Simulation summary

| formula | symmetry | case | method | remark | result | experiment |
|---|---|---|---|---|---|---|
| Rb$_{2}$Hf$_{2}$O$_{5}$ | P4/mmm, tetragonal | neutral rubidium vacancy (8-fold site), 36-atom cell | AM05 | doubtful: the moment doesn't fit the electron count, so bands are partly filled on this k-mesh | total spin magnetic moment of the cell 0.553 μB; max. atomic spin moment m$_{s}$ 0.039 μB | - |
| WRuO$_{4}$ | P$\bar{4}$2$_{1}$m, tetragonal | (001)-oriented surface, 17.0 Å film | r2SCAN meta-GGA | - | E$_{surf}$ 1.8 J m-2 | - |
| InS (indium monosulfide) | P6$_{3}$/mmc, hexagonal | - | PBE+D3(BJ) | - | unit-cell parameter a 3.884 angstrom; unit-cell edge length c 16.16 angstrom; crystallographic density D$_{x}$ 4.621 g cm⁻³; average nearest-neighbor distance ⟨d$_{NN}$⟩ 2.535 angstrom; average interlayer spacing 8.080 angstrom | InS (orthorhombic, Pnnm): density = 5.2 g/cm³ (298 K) |
| fcc Ir | Fm-3m | (110) surface, 5.5 Å film | DFT (PBE) | - | N(E) within ~0.2 eV of E$_{F}$ 1.846 states/eV per atom | - |
| SnGeSi$_{4}$ | Cm, monoclinic | - | PET-OMat-S (machine-learned potential) | - | enthalpy of formation 0.2 eV per atom | - |
| LiCr$_{3}$O$_{8}$ | Pnnm, orthorhombic | magnesium substituting for lithium, 1 in 4 | r2SCAN+rVV10 | not the ground state; doubtful: it includes the strain energy of another functional's geometry | energy of substitution -1.5 eV | - |
| zinc-blende Si$_{0.5}$Ge$_{0.5}$ | - | boron substituting for silicon, 1 in 16 | WC | - | computed largest gap near E$_{F}$ 0.415 eV; computed HOMO-LUMO energy gap ΔE$_{HL}$ 0.000 eV | Si0.5Ge0.5 (alloy, amorphous): optical gap = 1.43 eV (film, hydrogenated a-Si,Ge:H, about 50 at.% Ge, magnetron sputtered, Tauc plot) |
| ordered PdTe$_{0.5}$Se$_{1.5}$ | P2$_{1}$, monoclinic | (100)-oriented surface, 6.1 Å film | r2SCAN meta-GGA | doubtful: it includes the strain energy of another functional's geometry | E$_{surf}$ 0.3 J m-2 | - |
| C15 HfZn$_{2}$ | Fd$\bar{3}$m, cubic | neutral hafnium-on-zinc antisite, 24-atom cell | DFT (PBEsol) | - | N(E) within ~0.4 eV of E$_{F}$ 0.879 states/eV per atom | - |
| Zr$_{4}$C$_{3}$N | Pm$\bar{3}$m, cubic | - | rSCAN | doubtful: it includes the strain energy of another functional's geometry | enthalpy of formation -1.4 eV per atom | - |
| Rh$_{2}$O$_{3}$ (rhodium(III) oxide) | R$\bar{3}$c, rhombohedral | neutral oxygen interstitial, 40-atom cell, Rh-rich | DFT (PBEsol) | - | energy of formation 3.8 eV | - |
| Cd$_{2}$Zn$_{2}$SeTe$_{3}$ | R3m, rhombohedral | (11$\bar{2}$0)-oriented surface, 6.7 Å film | DFT (PBE) | - | average nearest-neighbor distance ⟨d$_{NN}$⟩ 2.635 angstrom; film thickness (nucleus to nucleus) 5.108 angstrom; shortest interatomic distance 2.611 angstrom | - |
| MgH4ZnO4 | P2/m | sheet, 1 layer | HSE06@PBE | - | CBM depth below vacuum 1.2 eV | - |
| B$_{3}$P$_{2}$N | Cmc2$_{1}$, orthorhombic | - | r2SCAN meta-GGA | - | orientationally averaged electronic relative permittivity ε$_{r}$,∞ 8.066; zero-frequency electronic refractive index (directional average) 2.840 | - |
| AlBN$_{2}$ | Pmc2$_{1}$, orthorhombic | (010)-oriented surface, 5.0 Å film | HSE06@PBE | - | CBM depth below vacuum 2.9 eV | - |
| ordered Ta$_{0.5}$Nb$_{0.5}$Ru$_{3}$ | P4/mmm, tetragonal | iridium substituting for ruthenium (next to 8 Ru and 4 Ta), 1 in 24 | DFT (PBEsol) | - | N(E) within ~0.4 eV of E$_{F}$ 1.084 states/eV per atom | - |
| ordered GeS$_{0.5}$Te$_{0.5}$ | Cm, monoclinic | (010)-oriented surface, 11.9 Å film | HSE06 hybrid DFT | - | computed minimum vertical band gap 1.175 eV | - |
| TaNb3 | Fm-3m | - | DFT (PBEsol) | - | average volume per atom 18 Å³ per atom | - |
| Ga2Al3As5 | Imm2 | - | r2SCAN meta-GGA | doubtful: it includes the strain energy of another functional's geometry | enthalpy of formation -0.6 eV per atom | - |
| AuCuIn$_{2}$O$_{4}$ | C2/m, monoclinic | (010)-oriented surface, 8.3 Å film | DFT (PBEsol) | - | average nearest-neighbor distance ⟨d$_{NN}$⟩ 1.974 angstrom; film thickness (nucleus to nucleus) 6.720 angstrom; shortest interatomic distance 1.840 angstrom | - |
| SnPbAl$_{4}$O$_{8}$ | Pm, monoclinic | - | DFT (PBEsol) | - | crystallographic density D$_{x}$ 4.717 g cm⁻³; average nearest-neighbor distance ⟨d$_{NN}$⟩ 1.828 angstrom; unit-cell parameter a 5.072 angstrom; lattice constant b 8.405 angstrom; unit-cell edge length c 5.239 angstrom; β angle of the conventional unit cell 117.7 ° | - |
| Sr$_{2}$CoMnO$_{5}$ | P4/mmm, tetragonal | - | DFT (PBE) | - | max. atomic spin moment m$_{s}$ 2.978 μB | - |
| Ru$_{3}$Ni | Cmc2$_{1}$, orthorhombic | (110)-oriented surface, 13.5 Å film | DFT-LDA | - | N(E) within ~0.2 eV of E$_{F}$ 1.323 states/eV per atom | - |
| ordered GaP$_{0.2}$As$_{0.8}$ | R3m, rhombohedral | - | DFT-LDA | doubtful: the gap is so narrow that the bands may be inverted | conduction-band effective mass 0.02 m_e | - |
| ordered Sc$_{0.5}$Al$_{0.5}$N | - | thin film exposing the (11$\bar{2}$0) face, about 9 Å thick ({110} on the underlying cubic axes), with Ga for the outermost Al | DFT (PBE) | - | ionization potential 3.9 eV | - |
| ordered Mg$_{0.4}$Zn$_{0.6}$S | Cm, monoclinic | - | DFT (PBEsol) | - | unit-cell parameter a 6.690 angstrom; lattice constant b 3.862 angstrom; unit-cell edge length c 16.02 angstrom | - |
| Mn$_{2}$As (dimanganese arsenide) | P4/nmm, tetragonal | (100)-oriented surface, 8.9 Å film | DFT (PBEsol) | - | magnetic moment per atom 1.7 μ_B/atom | - |
| ordered Hf$_{0.75}$Zr$_{0.25}$Mo$_{2}$ | R3m, rhombohedral | neutral hafnium vacancy (next to 3 Hf, 12 Mo and 1 Zr), 36-atom cell, from the pure elements | PET-OMAD-S (machine-learned potential) | - | energy of formation 5.0 eV | - |
| GeSSe | P3m1, trigonal | 2D slab, 2 layers | TPSS | doubtful: the gap is so narrow that the bands may be crossed or inverted | computed minimum vertical band gap 0.593 eV | - |
| HfZrSi2 | P21/m | (100) surface, 10.6 Å film | r2SCAN meta-GGA | doubtful: it includes the strain energy of another functional's geometry | E$_{surf}$ 1.9 J m-2 | - |
| CrNiTe$_{2}$ | Imm2, orthorhombic | (010)-oriented surface, 5.7 Å film | DFT (PBE) | - | N(E) within ~0.2 eV of E$_{F}$ 0.803 states/eV per atom; spin polarization around the Fermi energy 18.90 %; max. atomic spin moment m$_{s}$ 3.689 μB | - |
| Na$_{2}$LiN$_{3}$O$_{6}$ | Imm2, orthorhombic | (010)-oriented surface, 15.4 Å film | HSE06@PBE | - | CBM depth below vacuum 2.2 eV | - |